Calculated properties

| Compound | Symmetry | Method | Remark | net spin moment [μB/atom] |
|---|---|---|---|---|
| monoclinic HgAgSbSe2 | P2_1/m | r2SCAN+rVV10 | - | 0.00 |
| Cu2CdSnTeSe3 | Cm | DFT-r2SCAN | - | 0.00 |
| trigonal Sn12Ag3Hf20Li | P-31m | DFT-r2SCAN | - | 0.00 |
| monoclinic Lu23LaSr12O48 | Cm | DFT-r2SCAN | - | 0.00 |
| tetragonal Al4Mo2Hf | I4/mmm | DFT-r2SCAN | - | 0.00 |
| Zn7Be8OsS16 | P1 | DFT-r2SCAN | - | 0.00 |
| rhombohedral Al2CuLi2 | R-3m | DFT-r2SCAN | - | 0.00 |
| tetragonal Ag4TlSe3 | P4/mmm | DFT-r2SCAN | - | 0.00 |
| A15 SnTa3 | - | DFT-r2SCAN | - | 0.00 |
| orthorhombic SrGeSe2 | Pmc2_1 | HSE06+D3 | - | 0.00 |
| tetragonal GaHg2CuSe4 | I-42m | DFT-r2SCAN | - | 0.00 |
| rhombohedral MoBa3O6 | R-3 | r2SCAN+rVV10 | - | 0.00 |
| GeVTe6 | C2/m | DFT-r2SCAN | - | 0.00 |
| monoclinic Sb2O6S | C2/c | DFT-HSE06 | - | 0.00 |
| rhombohedral Ti5Sc3N8 | R-3m | DFT-r2SCAN | - | 0.00 |
| Hg4TeSe3 | Pmn21 | r2SCAN+rVV10 | - | 0.00 |
| rhombohedral Sc4NaS5 | R-3m | DFT-r2SCAN | - | 0.00 |
| tetragonal BeY2C2 | I4/mmm | r2SCAN+rVV10 | - | 0.00 |
| Y2Mn5Co12 | R-3m | DFT-r2SCAN | - | 1.90 |
| orthorhombic RhYO3 | Pnma | DFT-r2SCAN | - | 0.00 |
| alpha-P4S3 | Pnma | r2SCAN+rVV10 | - | 0.00 |
| TiBi | P4/nmm | r2SCAN+rVV10 | - | 0.00 |
| TaTe5 | Cmcm | vdW-DF-cx | - | 0.00 |
| tetragonal Al6Ru3Mn2 | I4/mmm | DFT-r2SCAN | - | 0.00 |
| hexagonal Al3Zr2C4 | P6_3/mmc | r2SCAN+rVV10 | - | 0.00 |
| monoclinic ScCuTe2 | C2/m | r2SCAN+rVV10 | - | 0.00 |
| rhombohedral CoCuS2 | R3m | r2SCAN+rVV10 | - | 0.00 |
| La5C2Br9 | P-1 | DFT-r2SCAN | - | 0.00 |
| tetragonal ScCuBa2O4 | P4/mmm | r2SCAN+rVV10 | - | 0.00 |
| Ca6Pt2N | C2/m | DFT-r2SCAN | - | 0.00 |
| monoclinic Ca7Ba6 | C2/m | DFT-r2SCAN | the magnetic order is undecided | 0.04 |
| Zr7Pd16TlGa8 | Fm-3m | DFT-r2SCAN | - | 0.00 |